Computed values

Crystal  Theory  Remark  Result
a-Hf0.61Zr0.23Mg0.16O1.602N0.158  r²SCAN+rVV10  a learned potential made the glass  mass density (ρ) 7.797 g/cm3; elastic modulus (E) 151 GPa; average cation coordination number 6.00; avg. bond length 2.105 Å; formation energy E_f -3.42 eV/atom
Fe67Y20B13 metallic glass  r2SCAN  a learned potential made the glass  mass density (ρ) 6.343 g/cm3; mean coordination number ⟨r⟩ 11.7; avg. bond length 2.708 Å; formation energy E_f 0.0706 eV/atom
amorphous As22Se65.5S12.5  r²SCAN+D3  a learned potential made the glass  energy of formation 0.0241 eV/atom
a-Ge36Se31S33  r²SCAN+rVV10  a learned potential made the glass  mass density (ρ) 3.557 g/cm3; elastic modulus (E) 18.0 GPa; mean coordination number ⟨r⟩ 2.68; avg. bond length 2.314 Å; formation energy E_f -0.236 eV/atom
a-Ge49Te24S27  r²SCAN with HSE06's shift  a learned potential made the glass  refractive index at 1550 nm 3.947
a-(Ta2O5)0.439(ZrO2)0.561  r²SCAN with HSE06's shift  a learned potential made the glass  calculated Eg (Tauc) 4.71 eV; refractive index at 633 nm 2.131
a-Ag24Si10Sb13Se53  r²SCAN with HSE06's shift  a learned potential made the glass; this method failed a lab check: Tauc gap, between like materials  calculated Eg (Tauc) 1.40 eV
a-Ge33Te47Se20  r²SCAN with HSE06's shift  a learned potential made the glass; this method failed a lab check: Tauc gap, between like materials  calculated Eg (Tauc) 0.821 eV
a-(GeO2)0.7(SiO2)0.3  r2SCAN  a learned potential made the glass  static dielectric constant 5.30
a-(Bi2O3)0.333(TeO2)0.667  r²SCAN+rVV10  a learned potential made the glass  mass density (ρ) 6.953 g/cm3; elastic modulus (E) 38.1 GPa; average cation coordination number 4.80; avg. bond length 2.193 Å; formation energy E_f -1.23 eV/atom
amorphous Si78Al22 oxynitride with 21% N  r²SCAN+rVV10  a learned potential made the glass  mass density (ρ) 2.598 g/cm3; elastic modulus (E) 115 GPa; average cation coordination number 4.02; avg. bond length 1.683 Å; formation energy E_f -2.52 eV/atom
a-Ge49Te51  r²SCAN+rVV10  a learned potential made the glass  mass density (ρ) 5.524 g/cm3; elastic modulus (E) 30.0 GPa; mean coordination number ⟨r⟩ 2.99; avg. bond length 2.698 Å; formation energy E_f 0.0647 eV/atom
amorphous Si79Al12Zr9 oxynitride with 66% N  r²SCAN+rVV10  a learned potential made the glass  mass density (ρ) 3.198 g/cm3; elastic modulus (E) 191 GPa; average cation coordination number 4.21; avg. bond length 1.791 Å; formation energy E_f -1.72 eV/atom
amorphous Ge49Se28S23  r²SCAN+rVV10  a learned potential made the glass  mass density (ρ) 4.246 g/cm3; elastic modulus (E) 32.2 GPa; mean coordination number ⟨r⟩ 2.97; avg. bond length 2.412 Å; formation energy E_f -0.145 eV/atom
a-Ga23Sb7Te70  r²SCAN with HSE06's shift  a learned potential made the glass  refractive index at 1550 nm 4.101
a-(SnO2)0.75(Ga2O3)0.219(In2O3)0.031  r²SCAN+rVV10  a learned potential made the glass  mass density (ρ) 6.302 g/cm3; elastic modulus (E) 130 GPa; average cation coordination number 5.51; avg. bond length 2.025 Å; formation energy E_f -1.83 eV/atom